DFT results

crystal  symmetry  theory  formation energy [eV per atom]
tetragonal rubidium lithium zinc sulfide RbLiZnS2  #119  r²SCAN+rVV10  -1.3
tetragonal iron cobalt silicide Fe3Co4Si  #139  r²SCAN  -0.3
NdCu4Be  P-6m2  r²SCAN  -0.1
hexagonal CeCdTl intermetallic  #194  r²SCAN  -0.4